Q: What does r2SCAN+rVV10 give for a freestanding (101)-oriented ZrO₂ thin film 6 cation layers thick, cut from the ferroelectric orthorhombic Pca2_1 phase (polarization along the c axis, (1×2) surface cell, 1 O²⁻ added to the positive side and 1 removed from the negative side per 74 Å²) (remark: not checked against measurements)?
A: The ECN of cation layer 1 from the P+ surface is 5.2, the ECN of cation layer 2 from the P+ surface is 6.8, the ECN of cation layer 3 from the P+ surface is 6.7, the ECN of cation layer 4 from the P+ surface is 6.7, the ECN of cation layer 5 from the P+ surface is 6.2 and the ECN of cation layer 6 from the P+ surface is 5.0.

Task: estimate the r2SCAN+rVV10 result for a freestanding (100)-oriented HfO₂ thin film 4 cation layers thick, cut from the ferroelectric orthorhombic Pca2_1 phase (polar c axis, 2 O replaced with F (2 F per O) on each face of a 25 Å² surface cell) (remark: not checked against measurements).
Answer: ECoN in cation layer 1 from the surface (mean of both sides) 6.6 and ECoN in cation layer 2 from the surface (mean of both sides) 6.9

Task: estimate the r2SCAN+rVV10 result for a freestanding (001)-oriented Hf₀.₅Zr₀.₅O₂ thin film 6 cation layers thick, cut from the ferroelectric orthorhombic Pca2_1 phase (polar axis c, Hf and Zr in alternate planes, with 2 × (O added as a peroxide) on each face per 26 Å² cell, faces named by its polarization as cut) (remark: not checked against measurements; the film left that phase as it relaxed, and what it became depends on the search).
Answer: ECN of cation layer 1 from the P+ surface 6.9, ECN of cation layer 2 from the P+ surface 6.6, ECN of cation layer 3 from the P+ surface 6.6, ECN of cation layer 4 from the P+ surface 6.6, ECN of cation layer 5 from the P+ surface 6.5 and ECN of cation layer 6 from the P+ surface 6.6